DFT results

Calculations on an O atom (bonded to 1 Ga and 2 Zn; to 1 Ga and 3 Zn without the defect; 2.89 Å from the defect) at an O vacancy holding one H (charge -1; as H on metal; the missing O was bonded to 1 Ga and 3 Zn; nearest metals Zn at 1.9 Å, Zn at 2.0 Å, Ga at 2.1 Å, Zn at 2.7 Å and Ga at 2.8 Å) in amorphous mixed oxide of indium, gallium and zinc in the atomic proportions 1:3:6 with HSE06 on r²SCAN geometries (remark: such values missed their lab check; a learned potential made the glass; metals trap two of the electrons, and in HSE06 such forms are almost never as stable as charge +1) yield a ¹⁷O quadrupolar coupling constant C_Q of 4.18 MHz.
With LAK on r²SCAN geometries, we obtain for an O atom (bonded to 3 In; 2.45 Å from the defect) at an O vacancy holding one H (charge -1; as H on metal; the missing O was bonded to 3 In; nearest metals In at 1.4 Å, In at 2.2 Å, In at 2.6 Å, In at 3.6 Å and Ga at 3.8 Å) in amorphous mixed oxide of indium, gallium and zinc in the atomic proportions 4:1:1 (remark: such values missed their lab check; a learned potential made the glass; metals trap two of the electrons, and in HSE06 such forms are almost never as stable as charge +1; includes a lasting rearrangement of the glass) a ¹⁷O quadrupolar coupling constant C_Q of 3.36 MHz.
With LAK on r²SCAN geometries, we obtain for an O atom (bonded to 4 Zn; 2.92 Å from the defect) at interstitial H (charge -1; as H on metal; nearest metals Zn at 1.6 Å, Zn at 1.8 Å, Zn at 2.5 Å, In at 2.9 Å and Zn at 3.3 Å) in amorphous oxide of In and Zn in the atomic ratio 1:2 (remark: such values missed their lab check; a learned potential made the glass; usually not the lowest form at this charge) a ¹⁷O quadrupolar coupling constant C_Q of -1.43 MHz.
With HSE06 on r²SCAN geometries, we obtain for an O atom (bonded to 3 In at 2.00 to 2.11 Å) in amorphous oxide of In and Zn in the atomic ratio 2:1 (melt-quench model no. 7, without defects) (remark: such values missed their lab check; a learned potential made the glass) a ¹⁷O quadrupolar coupling constant C_Q of 4.91 MHz.